Simulation summary

[B3LYP-D4/C-PCM with no outer waters] aqueous species La(H2PO4)(H2O)8²⁺, tricapped trigonal prismatic, singlet, ligand bound by 1 phosphoryl O, protonated at phosphoryl O ×2; ligand, in any protonation state: phosphate: bond length from La to the ligand's phosphoryl O = 2.538 Å, shortest bond length from La to water = 2.654 Å, longest bond length from La to water = 2.697 Å